Simulation summary

According to rSCAN, ZrSc$_2$Ru$_3$P$_3$ (space group Amm2) has a density of states within about 0.4 eV of the Fermi level of 0.421 states/eV per atom.

At the DFT-LDA level, ZrSnTe$_4$ (space group P2/m) shows a density of states within about 0.4 eV of the Fermi level of 0.554 states/eV per atom.

At the PBE+rVV10L level, Ti$_2$AuCuSi$_4$ (space group P-4m2) shows a density of states within about 0.4 eV of the Fermi level of 0.449 states/eV per atom.

At the r²SCAN+rVV10 level, a neutral vacant tantalum site in TaMoSSe$_3$ (space group P3m1) (24-atom supercell) shows a density of states within about 0.4 eV of the Fermi level of 0.229 states/eV per atom.